| crystal | symmetry | theory | ΔH_f [eV atom⁻¹] |
|---|---|---|---|
| SnInZr2 | #123 | PET-OMAD-S (machine-learned potential) | -0.44 |